Ge2SSe, atomically thin sheet by r²SCAN -> valence band maximum below the vacuum level 4.4 eV